When C₆H₆TlIO₂ in No. 2 (same cell size and shape as C₆H₆AlIO₂) is calculated with vdW-DF2, the calculated band gap Eg is 2.5 eV.
We ran PBEsol0 on CuCd₂GaS₄ in No. 121 (uniaxial strain ∥ [001]: -1.5%) and found that its calculated band gap Eg is 2.5 eV.
In experiments on YCuO2 (phase not stated), the optical gap is 3.5 eV. We ran RS-DDH on hexagonal delafossite YCuO₂ and found that its calculated band gap Eg is 4.4 eV.
We ran HSE on beta-Zn₂V₂O₇ (shear strain of +1.8% between the [010] and [100] directions) and found that its calculated band gap Eg is 3.9 eV.
When ordered K₀.₅Na₀.₅TlCl₄ in No. 82 (uniaxial strain ∥ [100]: -2%) is calculated with TASK, the calculated band gap Eg is 3.1 eV.
We ran DD-RSH-CAM on Pb₂ZrSnO₆ in No. 25 (+2% (001) biaxial strain) (remark: doubtful: the k-points may have missed a band edge, or a crossing of bands) and found that its calculated band gap Eg is 4.5 eV.
We ran LDA on IrCr₂SbO₈ in No. 65 (uniaxial strain ∥ [001]: +1.5%) and found that its calculated band gap Eg is 0.0 eV.
We ran CAM-B3LYP on ordered SnCdS₁.₅Se₀.₅ in No. 25 and found that its calculated band gap Eg is 3.6 eV.